{"formula": "CH₃O(a) → CH₃(a) + O(a) on the Rh(100) facet", "xc": "harmonic transition-state theory on RPBE//rev-vdW-DF2", "decadic logarithm of the forward rate coefficient in s⁻¹ at 200 °C": -2.6, "decadic logarithm of the forward rate coefficient in s⁻¹ at 300 °C": 0.2, "decadic logarithm of the forward rate coefficient in s⁻¹ at 400 °C": 2.2, "log10 of the reverse rate coefficient in s⁻¹ per surface site at 300 °C, for unit coverages of the reacting species": -1.0}
{"formula": "interstitial O near the interface of amorphous SiO2 on amorphous InGaZnO4 (model 2)", "case": "1.1 Å into the amorphous SiO2 from interface 2, bonded to 1 In + 1 O at charge +1, bonded to 3 In at charge -2", "xc": "HSE06", "remark": "one site in one model; the glass itself may hold the carrier; includes a wider rearrangement of the stack; the defect moves or rebonds away from this site; this method missed its lab check; includes rebonding", "1D configuration coordinate offset ΔQ, charge states 0/-2 [amu^½ Å]": 33.0}